LAK run on monoclinic NbTaLi₂O₆ (C2, no. 5), +1% biaxial strain parallel to (100) finished: hole mass (harmonic mean over directions) = 1.492 m_e